Calculated properties

1. CHF₃ adsorbed on the hydroxylated (0001) surface of wurtzite ZnO with 5.6 bridging OH per nm², coverage 0.92 × 10¹⁴ cm⁻², molecular state: r2SCAN+rVV10 (remark: the slab has an unscreened polarization field; a bond of the surface opens) substrate deformation energy E_def,sub 0.13 eV, adsorbate preparation energy 0.02 eV, interaction energy between the deformed adsorbate and the deformed surface -0.57 eV, dispersion component of the adsorption energy from the nonlocal correlation functional -0.19 eV, ΔE_ZPE on adsorption 0.01 eV, harmonic wavenumber of the highest-frequency adsorbate mode 3004 cm^-1